the gas-phase dissociation SiH2ClI → SiH2I + Cl / CCSD(T)//ωB97X-D3(BJ) (remark: not checked against measurements) / BDE(0 K): 4.56 eV
HF on Mo(111) / RPBE//rev-vdW-DF2 (remark: the same calculation in rev-vdW-DF2 missed its lab check) / adsorption energy E_ads (negative = bound): -0.26 eV
In-Ga-Zn oxide (amorphous, 4:2:3 metal atomic ratio), O atom (of a hydroxyl; neighbours Zn at 1.93 Å (which has 4 O), Zn at 2.20 Å (4 O), In at 2.37 Å (3 O); H at 0.994 Å; 0.99 Å from the defect) at interstitial H (charge -1; as a hydroxyl; nearest metals Zn at 2.5 Å, Zn at 2.5 Å, In at 2.6 Å, In at 2.9 Å and In at 3.0 Å) / DFT-r2SCAN (remark: such values missed their lab check; a learned potential made the glass; it may ionize in a larger cell; metals trap two of the electrons, and in HSE06 such forms are almost never as stable as charge +1) / ¹⁷O quadrupolar coupling constant C_Q: -4.44 MHz / quadrupolar asymmetry: 0.32
AlN(10-10) surface with each top-layer Al capped by one NH2 and each top-layer N by one H, band of the antisymmetric Al-N stretch of NH bonded to three Al (mixed with the skeletal bend at NH bonded to three Al; one mode per cell) at the reacting site after the step N-H* + HfCl4 → N-HfCl3* + HCl, 0.9 nm² cell / r2SCAN+rVV10 (remark: noisy force constants; the product may have lower forms) / longitudinal interatomic force constant (Cartesian IFC) of the bond: 10.0 eV/Å²
monoclinic HfO2 (P21/c), S on O's site next to Sr on Hf's site, charge +4, at a 3-fold site of O, C1 symmetry, local vibrational mode: the 2nd highest of 3, mainly a stretch of O-S / DFT-r2SCAN (remark: its lab check passed, but had no case like this) / harmonic vibrational frequency: 901 cm-1 / harmonic frequency with ³⁴S substituted for the defect's ³²S: 892 cm-1 / ω_harm (¹⁶O→¹⁸O, one O at 1.55 Å from defect S): 873 cm-1
*SiClF → *SiF + *Cl on t-MoSi2(112) (tetragonal phase, Si-terminated) / RPBE//rev-vdW-DF2 (remark: not checked against measurements; the surface itself rearranges) / ΔE_rxn (species adsorbed separately): -0.26 eV
TaF3⁺ formation from gas-phase TaHF3 (e⁻ + TaHF3 → TaF3⁺ + H + 2e⁻) / ωB97M-V//ωB97X-D3(BJ) (remark: not checked against measurements) / thermodynamic threshold energy at 0 K: 10.85 eV
gas-phase dissociation GaCl2(Me-amd) → GaCl2 + Me-amd, Me-amd: N,N'-dimethylacetamidinato / r2SCAN-D4//ωB97X-D3(BJ) (remark: not checked against measurements) / BDE(0 K): 3.90 eV
cyclo[C(CH3)CH2CH2CH2CH]* on Si-terminated PtSi(011) (lattice axes b < a < c) / detailed balance with unit sticking on r2SCAN+rVV10//rev-vdW-DF2 (remark: the same calculation in rev-vdW-DF2 missed its lab check on binding energies) / log10 of the desorption rate constant in s⁻¹ at 200 °C: -3.2 / log10 of the desorption rate constant in s⁻¹ at 300 °C: 0.5 / log10 of the desorption rate constant in s⁻¹ at 400 °C: 3.1
reaction Rh(acac)(cod)* + H* → Rh(cod)* + Hacac* on Rh(111) precovered with 10.2 H per nm², 1.57 nm² cell, Hacac: acetylacetone (enol), acac: acetylacetonate, cod: 1,5-cyclooctadiene / harmonic transition-state theory on rev-vdW-DF2 (remark: this method missed its lab check on clean surfaces' barriers; the barrier may be too low, as DFT didn't follow the whole path; DFT didn't follow the whole path; may be too fast, as any rise to the separated fragments isn't counted) / log10 of the site-normalized forward rate constant in s⁻¹ at unit coverages, 200 °C: 1.5 / log10 of the site-normalized forward rate constant in s⁻¹ at unit coverages, 300 °C: 3.8 / log10 of the site-normalized forward rate constant in s⁻¹ at unit coverages, 400 °C: 5.4
an isolated pair of neutral Nb and I atoms, lowest electronic state found / scalar-relativistic r2SCAN / highest occupied orbital eigenvalue ε_H at 0.8 Å: -3.80 eV / highest occupied orbital eigenvalue ε_H at 0.9 Å: -3.78 eV / highest occupied orbital eigenvalue ε_H at 1 Å: -3.53 eV / highest occupied orbital eigenvalue ε_H at 1.1 Å: -3.62 eV / highest occupied orbital eigenvalue ε_H at 1.2 Å: -3.84 eV / highest occupied orbital eigenvalue ε_H at 1.3 Å: -3.79 eV
zinc-blende gallium phosphide, cobalt-on-gallium substitution, charge -1, 3 unpaired electrons, no free-carrier scattering, 1e20 defects/cm³ / r2SCAN + T-matrix and Boltzmann transport (remark: this method missed its lab check on dopants that give free carriers; the defect's scattering is probably a little low; leaves out scattering by the defect's spin or reorientation; the change in the bonds probably reaches beyond the atoms calculated) / average phonon-defect relaxation rate 1/τ at 0.5 THz, force-constant change only: 0.0025 ns⁻¹ / average phonon-defect relaxation rate 1/τ at 1 THz, force-constant change only: 0.042 ns⁻¹ / average phonon-defect relaxation rate 1/τ at 1.5 THz, force-constant change only: 0.23 ns⁻¹ / average phonon-defect relaxation rate 1/τ at 2 THz, force-constant change only: 0.80 ns⁻¹ / average phonon-defect relaxation rate 1/τ at 3 THz, force-constant change only: 8.4 ns⁻¹
Na + Ba system (two neutral atoms in free space), lowest electronic state found, relative to the separate atoms / scalar-relativistic Hartree-Fock (remark: not checked against measurements) / interatomic potential at 1.1 Å: 78.11 eV / interatomic potential at 1.2 Å: 56.31 eV / interatomic potential at 1.3 Å: 41.53 eV / interatomic potential at 1.4 Å: 30.92 eV / interatomic potential at 1.5 Å: 23.00 eV / interatomic potential at 1.6 Å: 17.12 eV
gaseous AsH2(iPr), name: isopropylarsine / B2GP-PLYP-D3(BJ)//ωB97X-D3(BJ) / VIE: 9.19 eV / ionization energy (adiabatic): 8.59 eV
In-Zn-O in the amorphous phase (In:Zn at. ratio 1:2), 12 O atoms (those within 4 Å of the defect) at an O vacancy (charge 0; the missing O was bonded to 4 In; nearest metals In at 1.7 Å, In at 1.8 Å, In at 2.5 Å, Zn at 2.9 Å and In at 2.9 Å) / DFT-r2SCAN (remark: not checked against measurements; a learned potential made the glass; includes a lasting rearrangement of the glass) / average initial-state O 1s core-level binding energy shift relative to the same atoms in the defect-free structure: 0.07 eV
carbon in place of silicon close to where SiO2 meets the polar surfaces of the 4H polytype of SiC, 0.8 Å into the 4H-SiC from interface 1, the Si face, (0001), of 4H-SiC against SiO2, at a site bonded to 3 C + 1 O / DFT-r2SCAN (remark: one site in one model; not converged with the cell's size; the same calculation in HSE06 missed its lab check) / U_eff (q = -1): 0.23 eV
polar dissociation of an isolated SnF3I molecule to SnF3⁻ and I⁺ by electron impact / ωB97M-V//ωB97X-D3(BJ) (remark: not checked against measurements) / thermodynamic threshold energy at 0 K: 8.57 eV
a-InGaZnO4 obtained at a quenching rate of 270 K ps⁻¹, Zn atom (bonded to 4 O at 1.92 to 2.03 Å), defect-free, quenched sample 3 / r2SCAN with semicore states (remark: such values missed their lab check; a learned potential made the glass) / nuclear quadrupole coupling constant C_Q of ⁶⁷Zn: 20.8 MHz
MoNCl3_ads + H_ads → MoNCl2_ads + HCl_ads on Mo2N(001) (β phase, Mo/N-terminated) / harmonic transition-state theory on r2SCAN+rVV10//rev-vdW-DF2 (remark: the same calculation in rev-vdW-DF2 missed its lab check on barriers; the program warned about an electronic state; only an estimate, as no saddle converged) / log10 of the site-normalized forward rate constant in s⁻¹ at unit coverages, 200 °C: -12.2 / log10 of the site-normalized forward rate constant in s⁻¹ at unit coverages, 300 °C: -7.7 / log10 of the site-normalized forward rate constant in s⁻¹ at unit coverages, 400 °C: -4.5 / log10 of the reverse rate constant in s⁻¹ at 300 °C, per site at unit coverages: 11.1
loss of H⁺ from [In(NO3)(H2O)5]²⁺ to form [In(NO3)(OH)(H2O)4]⁺ in aqueous solution, ligand, in any protonation state: nitrate / ωB97M-V/SMD//B3LYP-D4 with 12 explicit outer waters (remark: this method missed its lab check; the method's mean absolute error on like measurements is 1.6 log units) / pKa (25 °C): 1.5 / standard Gibbs free energy of reaction at 25 °C: 8.7 kJ mol⁻¹
interstitial H in amorphous In-Ga-Zn oxide (In:Ga:Zn = 10:1:1), 177-atom sample no. 2 / DFT-r2SCAN (remark: a learned potential made the glass; not checked against measurements; the RPA puts such levels lower in energy) / thermodynamic transition level (+1/-1) below E_C (most favorable site per charge state, only hydride configurations at q = -1): -1.38 eV / defect level +1/-1 below E_C (positive = below the CBM), with each charge state at its minimum-energy site: -1.38 eV
oxygen loss from adsorbed CH3O (CH3O* → CH3* + O*) on the Ni/Si-terminated NiSi(010) slab with bulk axes b < a < c / harmonic transition-state theory on optB88-vdW//rev-vdW-DF2 (remark: the same calculation in rev-vdW-DF2 missed its lab check on barriers) / log10(k_f/s⁻¹) at 200 °C: 1.0 / log10(k_f/s⁻¹) at 300 °C: 3.2 / log10(k_f/s⁻¹) at 400 °C: 4.9 / log10 of the reverse rate constant in s⁻¹ at 300 °C, per site at unit coverages: -7.9
ZB GaN containing 8.33% strontium and 8.33% titanium (cation basis), stress-free, one quasi-random Ga40Sr4Ti4N48 cell / r2SCAN+rVV10 (remark: the same calculation in HSE06 missed its lab check) / calculated energy gap (counting any defect levels): 1.65 eV
a (110) superlattice of rutile TiO2 and HfO2, 1 and 3 cation planes in turn, stress-free, space group Pm, the ideal rutile cell's axes a ≤ b / DFT (LDA) (remark: not checked against measurements) / unit-cell dimension a: 4.749 Å / lattice constant b: 4.749 Å / c: 3.146 Å / V per formula unit: 35.46 Å³ / largest departure of a unit-cell angle from 90°: 0.7 deg
Langmuir–Hinshelwood step Al(CH3)2* + RuCl2(CO)3* → Al(CH3)2Cl* + RuCl(CO)3* on Ru(0001) / optB88-vdW//rev-vdW-DF2 (remark: this method puts whole depositions too far uphill) / ΔE_rxn (species adsorbed separately): -0.36 eV
gas-phase oxidative addition of NH3 to CoCl2 to form CoH(NH2)Cl2 / ωB97X-D3(BJ) (remark: a species has a lower, rearranged form; a species is a high-lying doublet, not what would really form) / N–H distance in the product (broken bond): 1.99 Å / MBO(N···H) for the cleaved bond in the product: 0.15 / length of the newly formed Co–N bond in the product: 1.71 Å / Mayer bond order between the newly bonded Co and N atoms in the product: 1.24 / length of the newly formed Co–H bond in the product: 1.42 Å / Mayer bond order between the newly bonded Co and H atoms in the product: 0.79
yttrium tritelluride (#63), r2SCAN structure, axes a < c < b / PBEsol + Boltzmann transport with a constant relaxation time (remark: the same calculation in r2SCAN missed its lab check on Hall coefficients for a constant mean free path; without dispersion, so weakly bound layers or chains may lie too far apart; so anisotropic that a polycrystal's value can lie far from the mean; numerically unsure, as it hardly conducts in one direction) / ordinary Hall effect (OHE) coefficient in a weak a-axis magnetic field at 295 K (negative for electrons): -0.584 ×10⁻¹⁰ m³/C / normal Hall coefficient at 295 K (low field along b, negative for n-type conduction): 0.411 ×10⁻¹⁰ m³/C / ordinary Hall resistivity per unit field ρ_H/B at 295 K for weak B along c (negative for electron-like conduction): -7.63 ×10⁻¹⁰ m³/C / directional mean of the ordinary Hall coefficient for ω_cτ ≪ 1 at 295 K (R_H < 0 for electrons): -2.60 ×10⁻¹⁰ m³/C
2-atom Sn cluster supported on α-cristobalite SiO2(101) with a single-silanol density of 4.9 nm⁻², lowest form found, unreacted with the surface / rev-vdW-DF2 (remark: the same calculation in r2SCAN+rVV10 missed its lab check) / island binding energy per atom with respect to well-separated adatoms (> 0 if bound): 0.88 eV / E_detach (one atom to an isolated adatom): 1.76 eV
diamond cubic Si (Fd-3m), Zn on Si's site next to interstitial Fe, net spin 4 μB at charge 0 and 3 μB at charge -1 / HISS (remark: this method missed its lab check) / ε(0/-1) − E_v: 0.94 eV / E_c − ε(0/-1): 0.48 eV
the gas-phase reaction AlH2I → AlH + HI / ωB97M-V / imaginary frequency of the transition state (magnitude): 659 cm-1 / r(Al···H) of the scissile bond in the transition structure: 1.728 Å / r(Al···I) of the scissile bond in the transition structure: 3.019 Å / I–H distance in the transition state, forming bond: 1.907 Å
4H-silicon carbide (#186), hydrogen interstitial adjacent to an aluminum-on-silicon substitution, 4H polytype, charge -1, spin 1/2, on the quasi-cubic site of Si, about Cs symmetry, nucleus: Si with 4 C at 1.87 to 1.91 Å and 1 H at 1.94 Å, 1.94 Å from the atom with the most spin, mean of 2 alike / DFT-HSE06 (remark: this charge is never the stable one; the isotropic part lacks core polarization) / ²⁹Si A-tensor principal component of least magnitude: -29.7 MHz / ²⁹Si A-tensor principal component of second-largest magnitude: -31.1 MHz / ²⁹Si principal hyperfine coupling constant of largest magnitude: -31.6 MHz
clean TiN (100) facet, reaction HfCpCl3 → Hf(C5H5)Cl2* + Cl* (HfCpCl3 = trichloro(cyclopentadienyl)hafnium), 1.16 nm² cell / optB88-vdW//r2SCAN+rVV10 (remark: not checked against measurements) / reaction energy with the products still adsorbed, referenced to the separated reactants: -2.27 eV